Simulation summary

compound, space group, theory, depth of the other spin channel's band edge below the valence band maximum [eV], opposite-spin conduction band edge above the CBM [eV]
Na3Ca2NpS6, C2/m, r²SCAN, 0.58, 0.89